DFT results

Calculations on ordered Hf0.5Zr0.5C in R-3m with PBE yield a lattice parameter along the a axis of 3.310 Å and a cell length c of 16.21 Å. Calculations on In2SeS in Pmn21 with PET-OMat-S (machine-learned potential) (remark: doubtful: it relaxed to a cell whose proportions differ from the given one's by over 8%) yield a compression modulus of 18 GPa. With PBE, we obtain for a (110)-oriented Ta2MoCo surface in Fm-3m (8.9 Å thick) a density of states N(E) averaged over approximately E_F ± 0.2 eV of 0.850 states/eV per atom, a spin polarization near E_F of 7.20 % and a highest spin moment of any atom of 0.995 μ_B. Calculations on a neutral P-on-S antisite in BPS4 in I222 (under +2.4% of biaxial strain in the (001) plane, 36-atom cell, from the pure elements) with MACE-MPA-0+D3(BJ) (machine-learned potential) yield an E_form of 1.61 eV. With r²SCAN, we obtain for MgZn2O3 in Cm an enthalpy of formation of -2.09 eV/atom. With PBEsol, we obtain for Ta5NbN6 in Pmm2 a density of states N(E) averaged over approximately E_F ± 0.4 eV of 0.086 states/eV per atom. Calculations on a (100)-oriented MgPbO2 surface in P4/nmm (8.0 Å thick) with PBE yield a mean nearest-neighbour distance of 2.071 Å, a film thickness measured between the outermost atomic centers of 7.102 Å and a minimum distance between any two atoms of 1.866 Å. With HSEsol, we obtain for the (111) surface plane of vacancy-ordered double perovskite rubidium hexachlorotitanate(IV) in Fm-3m (5.9 Å thick) an electron affinity (EA) of 4.17 eV. Calculations on Ba5SrGaBiO2 in Pmm2 with SevenNet-l3i5 (machine-learned potential) yield a compression modulus of 30 GPa. With PBE, we obtain for a (11-20)-oriented CuSi2P3 surface in P3m1 (7.5 Å thick) a mean nearest-neighbour distance of 2.240 Å, a film thickness measured between the outermost atomic centers of 6.379 Å and a minimum distance between any two atoms of 2.151 Å. Calculations on MgBiSbO6 in P4_2nm with r2SCAN+D3(BJ) yield a hole effective mass m_h* harmonically averaged over directions of 1.531 m₀ and a mixing energy relative to MgBi2O6 and MgSb2O6 in the P42/mnm structure of 2.952 meV atom⁻¹. Calculations on MgP2O6 in C2/m with LDA yield an electron effective mass of 0.48 m₀.